DFT results

Bi1 Cs1 F6 Hg1 (P312) by DFT (PBEsol) => C33 17.63 GPa, C44 8.05 GPa, ν_H 0.359, longitudinal sound velocity v_l (polycrystalline) 2.366 km s⁻¹, transverse wave speed c_T in a polycrystalline solid 1.109 km s⁻¹, Debye characteristic temperature from elastic data 130.7 K
Ca1 Ga1 N1 (P4/nmm) by DFT (PBEsol) => C33 216.5 GPa, C44 55.42 GPa, ν_H 0.238, longitudinal sound velocity v_l (polycrystalline) 5.952 km s⁻¹, transverse wave speed c_T in a polycrystalline solid 3.492 km s⁻¹, Debye characteristic temperature from elastic data 461.5 K
Na2Li2CaP2 (R-3m) by hybrid DFT (HSE06) => C33 55.48 GPa, C44 29.53 GPa, ν_H 0.191, longitudinal sound velocity v_l (polycrystalline) 6.367 km s⁻¹, transverse wave speed c_T in a polycrystalline solid 3.937 km s⁻¹, Debye characteristic temperature from elastic data 480.5 K
Ba1 Ca1 O1 S1 (P63mc) by DFT (PBEsol) => C33 65.41 GPa, C44 24.22 GPa, ν_H 0.340, longitudinal sound velocity v_l (polycrystalline) 4.571 km s⁻¹, transverse wave speed c_T in a polycrystalline solid 2.253 km s⁻¹, Debye characteristic temperature from elastic data 257.1 K
B2PAs (I-42d) by DFT (PBEsol) => C33 310.1 GPa, C44 168.2 GPa, ν_H 0.144, hardness (Vickers, empirical estimate) 21.89 GPa, longitudinal sound velocity v_l (polycrystalline) 9.084 km s⁻¹, transverse wave speed c_T in a polycrystalline solid 5.859 km s⁻¹
cristobalite-type boron orthophosphate, under 4 GPa by DFT (PBEsol) => C33 180.3 GPa, C44 70.99 GPa, ν_H 0.158, longitudinal sound velocity v_l (polycrystalline) 7.221 km s⁻¹, transverse wave speed c_T in a polycrystalline solid 4.601 km s⁻¹, Debye characteristic temperature from elastic data 699.3 K
Ag1 Cu1 P1 S4 (I-4) by DFT (PBEsol) => C33 52.61 GPa, C44 15.93 GPa, ν_H 0.368, longitudinal sound velocity v_l (polycrystalline) 3.985 km s⁻¹, transverse wave speed c_T in a polycrystalline solid 1.819 km s⁻¹, Debye characteristic temperature from elastic data 221.8 K
Cu1 Hf1 P1 Si1 (P4/nmm) by DFT (PBEsol) => C33 231.4 GPa, C44 100.3 GPa, ν_H 0.238, longitudinal sound velocity v_l (polycrystalline) 5.806 km s⁻¹, transverse wave speed c_T in a polycrystalline solid 3.406 km s⁻¹, Debye characteristic temperature from elastic data 460.5 K